First-principles data

HSE predicts that a regular Si-Si bond with added 2 F near the interface of SiO2 on Si(001) (model 3) (1.6 Å deep in Si, measured from interface 1) (remark: one site in one model; not checked against measurements) has a binding energy (positive if bound) relative to 2 free F atoms (charge 0 before and after) of 9.19 eV, a binding energy (positive if bound) relative to 2 free F atoms (Fermi level at the VBM of Si) of 9.19 eV, a binding energy (positive if bound) relative to 2 free F atoms (Fermi level at mid-gap of Si) of 9.19 eV and a binding energy (positive if bound) relative to 2 free F atoms (Fermi level at the CBM of Si) of 9.19 eV.

r²SCAN predicts that V_O + 2F near the interface of a-Al2O3 on bixbyite In2O3(001) (within non-crystalline Al2O3, 1.9 Å from interface no. 1) (remark: one site in one model; not checked against measurements) has a binding energy (positive if bound) relative to 2 free F atoms (charge 0 before and after) of 12.36 eV.

HISS predicts that an N vacancy with added 2 F near the interface of Si3N4 on Si(001) (0.1 Å deep in Si, measured from interface 1) (remark: one site in one model; not checked against measurements) has a binding energy (positive if bound) relative to 2 free F atoms (charge +1 before and after) of 11.54 eV, a binding energy (positive if bound) relative to 2 free F atoms (charge 0 before and after) of 11.17 eV, a binding energy (positive if bound) relative to 2 free F atoms (charge -1 before and after) of 10.68 eV, a binding energy (positive if bound) relative to 2 free F atoms (Fermi level at the VBM of Si) of 11.54 eV, a binding energy (positive if bound) relative to 2 free F atoms (Fermi level at mid-gap of Si) of 11.37 eV and a binding energy (positive if bound) relative to 2 free F atoms (Fermi level at the CBM of Si) of 10.93 eV.

r²SCAN gives an O vacancy with added 2 F near the interface of amorphous HfO2 on amorphous In2O3 (0.6 Å into the amorphous In2O3 from interface 1) (remark: one site in one model; a lower structure may be missing; not checked against measurements) a binding energy (positive if bound) relative to 2 free F atoms (Fermi level at the VBM of amorphous In2O3) of 6.75 eV, a binding energy (positive if bound) relative to 2 free F atoms (Fermi level at mid-gap of amorphous In2O3) of 7.77 eV and a binding energy (positive if bound) relative to 2 free F atoms (Fermi level at the CBM of amorphous In2O3) of 8.89 eV.

r²SCAN predicts that near-interfacial V_O defect containing 2 added F atoms, a-Al2O3 on a-In3GaZn2O8 (within non-crystalline In3GaZn2O8, 6.7 Å from interface no. 2) (remark: one site in one model; not checked against measurements) has a binding energy (positive if bound) relative to 2 free F atoms (charge 0 before and after) of 8.94 eV.

r²SCAN predicts that an O vacancy with added 2 F near the interface of amorphous SiO2 on amorphous InGaZnO4 (model 2) (0.4 Å into the amorphous SiO2 from interface 1) (remark: one site in one model; includes a wider rearrangement of the stack; not checked against measurements) has a binding energy (positive if bound) relative to 2 free F atoms (charge 0 before and after) of 9.91 eV, a binding energy (positive if bound) relative to 2 free F atoms (Fermi level at the VBM of amorphous InGaZnO4) of 8.43 eV, a binding energy (positive if bound) relative to 2 free F atoms (Fermi level at mid-gap of amorphous InGaZnO4) of 9.91 eV and a binding energy (positive if bound) relative to 2 free F atoms (Fermi level at the CBM of amorphous InGaZnO4) of 9.91 eV.

HSE predicts that an O vacancy with added 2 F near the interface of SiO2 on the polar faces of 4H-SiC (depth 0.9 Å from interface 1 into amorphous SiO2, 4H-SiC Si face (0001)) (remark: one site in one model; not checked against measurements) has a binding energy (positive if bound) relative to 2 free F atoms (charge 0 before and after) of 9.15 eV, a binding energy (positive if bound) relative to 2 free F atoms (Fermi level at the VBM of 4H-SiC) of 8.46 eV, a binding energy (positive if bound) relative to 2 free F atoms (Fermi level at mid-gap of 4H-SiC) of 9.15 eV and a binding energy (positive if bound) relative to 2 free F atoms (Fermi level at the CBM of 4H-SiC) of 9.15 eV.

HSE gives near-interfacial V_O defect containing 2 added F atoms, a-HfO2 on a-InGa3Zn2O8 (within non-crystalline InGa3Zn2O8, 2.5 Å from interface no. 1) (remark: one site in one model; not checked against measurements) a binding energy (positive if bound) relative to 2 free F atoms (charge 0 before and after) of 8.55 eV and a binding energy (positive if bound) relative to 2 free F atoms (Fermi level at the CBM of amorphous InGa3Zn2O8) of 8.55 eV.

r²SCAN gives an O vacancy with added 2 F near the interface of amorphous Al2O3 on amorphous InGaZnO4 (6.6 Å into the amorphous InGaZnO4 from interface 2) (remark: one site in one model; a lower structure may be missing; not checked against measurements) a binding energy (positive if bound) relative to 2 free F atoms (Fermi level at the VBM of amorphous InGaZnO4) of 6.26 eV, a binding energy (positive if bound) relative to 2 free F atoms (Fermi level at mid-gap of amorphous InGaZnO4) of 7.77 eV and a binding energy (positive if bound) relative to 2 free F atoms (Fermi level at the CBM of amorphous InGaZnO4) of 9.28 eV.

HISS predicts that near-interfacial V_O defect containing 2 added F atoms, a-HfO2 on a-In3GaZn2O8 (within non-crystalline In3GaZn2O8, 0.5 Å from interface no. 2) (remark: one site in one model; the defect moves or rebonds away from this site; a lower structure may be missing; not checked against measurements) has a binding energy (positive if bound) relative to 2 free F atoms (Fermi level at the VBM of amorphous In3GaZn2O8) of 3.12 eV, a binding energy (positive if bound) relative to 2 free F atoms (Fermi level at mid-gap of amorphous In3GaZn2O8) of 6.31 eV and a binding energy (positive if bound) relative to 2 free F atoms (Fermi level at the CBM of amorphous In3GaZn2O8) of 9.49 eV.

HISS gives near-interfacial V_O defect containing 2 added F atoms, a-Al2O3 on a-InGaZn4O7 (within non-crystalline Al2O3, 0.4 Å from interface no. 2) (remark: one site in one model; a nearby site is lower; a lower state of another sort isn't counted; includes a wider rearrangement of the stack; an unsure charge correction; a lower structure may be missing; not checked against measurements) a binding energy (positive if bound) relative to 2 free F atoms (Fermi level at the VBM of amorphous InGaZn4O7) of 3.48 eV, a binding energy (positive if bound) relative to 2 free F atoms (Fermi level at mid-gap of amorphous InGaZn4O7) of 6.87 eV and a binding energy (positive if bound) relative to 2 free F atoms (Fermi level at the CBM of amorphous InGaZn4O7) of 10.27 eV.